I-covered Ru(10-10) at a coverage of 6.5 I atoms/nm², starting from the clean surface (surface unit cell of 0.92 nm²) was studied in r2SCAN+rVV10 (remark: its electronic state is in doubt; r2SCAN+rVV10's magnetism here may be an artefact), where its mean Bader charge before the modification (surface Ru bonded to 1 I of the added atoms) equals -0.04 e, its mean Bader charge after the modification (surface Ru bonded to 1 I of the added atoms) equals 0.06 e, its mean length of the intact back bonds to Ru before the modification (surface Ru bonded to 1 I of the added atoms) equals 2.635 Å and its mean length of the intact back bonds to Ru after the modification (surface Ru bonded to 1 I of the added atoms) equals 2.636 Å. A Ga atom (bonded to 5 O; 3.91 Å from the defect) at an O vacancy (charge +2; the missing O was bonded to 3 Ga; nearest metals Ga at 1.9 Å, Ga at 2.6 Å, Ga at 2.8 Å, Ga at 3.0 Å and Ga at 3.0 Å) in amorphous GaZnO_x (Ga/Zn = 5/1) was studied in HSE06 on r2SCAN geometries (remark: such values missed their lab check; a learned potential made the glass; includes a lasting rearrangement of the glass), where its quadrupole coupling C_Q of ⁷¹Ga equals -10.4 MHz. a C vacancy near the interface of nitrided SiO2 on the polar faces of 4H-SiC (0.8 Å into the 4H-SiC from interface 2, the C face, (000-1), of 4H-SiC against nitrided SiO2, at a site bonded to 1 O + 3 Si) was studied in HSE06 (remark: one site in one model; the defect moves or rebonds away from this site; this method missed its lab check; includes rebonding), where its mass-weighted displacement ΔQ between the charge states (+2/0) equals 8.8 amu^½ Å. Within r2SCAN, an O atom (bonded to 3 In; to 4 In without the defect; 1.90 Å from the defect) at an O vacancy (charge +2; the missing O was bonded to 4 In; nearest metals In at 2.3 Å, In at 2.5 Å, In at 2.5 Å, In at 2.7 Å and In at 3.7 Å) in amorphous-phase In2O3 (remark: such values missed their lab check; a learned potential made the glass) is found to have a quadrupole coupling C_Q of ¹⁷O of 5.60 MHz and a field-gradient asymmetry η of 0.35. Within r2SCAN+rVV10, a shorted metal-ferroelectric-metal structure of Pca2_1 HfO2(001) with Mo(110) as top and bottom electrodes (8 cation planes thick, bcc Mo strained to fit the film, abrupt single-domain model, polarization counted from cubic fluorite, with 1/2 O added and 1/2 H added for each outermost cation at its top interface) (remark: not checked against measurements; such voltages were far off in lab checks, mostly with the wrong sign) is found to have a built-in voltage (top electron barrier minus bottom, at zero displacement field) of -0.27 V. adsorbed CH3CH2OH on Me-amd-precovered (2.5 nm⁻²) Ir(111) (1.61 nm² cell, Me-amd: N,N'-dimethylacetamidinate) was studied in RPBE//rev-vdW-DF2 (remark: the same calculation in rev-vdW-DF2 missed its lab check on clean surfaces; the clean surface's cell may differ in width; it binds differently on the clean surface), where its change in adsorption energy from the clean surface (positive if weaker) equals 0.05 eV. the aqueous cleavage of the Si-C bond of SiF3-CH2Si(OH)3 (a cluster model of SiC or SiCO) by F⁻ (3 further explicit waters, etchant at 1 mol/L, an alternative to the lowest path found, associative path) was studied in PBE0-D3(BJ)/SMD//B3LYP-D4 (remark: this method missed its lab check; the vibrations don't confirm a saddle), where its Gibbs energy barrier at 25 °C (largest rise from the reactants or any minimum reached first) equals 123.5 kJ/mol. Within r2SCAN molecular dynamics, the recoil ejection of I from the surface of copper (111) (clean starting surface, added iodine coverage 6.1 nm⁻²) (T = 0 K, cell area A = 0.66 nm², E_recoil = 3.1 eV, outward and ⊥ surface, outermost I bound to 3 substrate Cu atoms, single trajectory) (remark: may be off, as the trajectory didn't conserve energy well) is found to have a kinetic energy of the I along the normal (at 24.77 fs) of 2.59 eV, a kinetic energy of the I along the normal (at 53.92 fs) of 1.84 eV, a kinetic energy of the I along the normal (at 88.52 fs) of 1.22 eV, a kinetic energy of the I along the normal (at 124.4 fs) of 0.82 eV, a kinetic energy of the I along the normal (at 178.2 fs) of 0.51 eV and a kinetic energy of the I along the normal (at 237.99 fs) of 0.35 eV. Within binary-encounter-Bethe (BEB) theory on Hartree-Fock orbitals with an ωB97M-V threshold, gaseous SbO2 (name: antimony dioxide) (remark: not checked against measurements) is found to have a total electron-impact ionization cross section at 100 eV of 6.93 Å², a total electron-impact ionization cross section at 200 eV of 5.62 Å², a total electron-impact ionization cross section at 500 eV of 3.37 Å² and a total electron-impact ionization cross section at 1000 eV of 2.06 Å². The adsorbed product of the step W(NtBu)2(NMe2)2 → W(NtBu)2(NMe2)* + NMe2* on TiN(100) (clean surface) (adsorbate coverage of 0.86 per nm²) was studied in r2SCAN on r2SCAN+rVV10 geometries (remark: the product may have lower forms), where its work function with the adsorbate equals 2.80 eV. Within r2SCAN on r2SCAN+rVV10 geometries, the reaction Ge-S + HBr → Ge-Br + H-S of one molecule with one Ge-S bond in vitreous GeS2 (for one representative 2.27 Å Ge–S bond, attacked Ge coordinated by 4 S, leaving S by 2 Ge, Ge–S–Ge angle 82°) (remark: not checked against measurements; a learned potential made the glass) is found to have an energy of the molecule beside the bond before it reacts (relative to the free gas and the empty glass) of -0.03 eV. Within rev-vdW-DF2, the reaction Al(C2H5)2(EtCp)* → Al(C2H5)(EtCp)* + C2H5* on Al-terminated NiAl(100) (remark: this method missed its lab check; an adsorbate's ring lies on the surface, and has nearly left its metal) is found to have an activation barrier from the adsorbed reactant of 0.54 eV.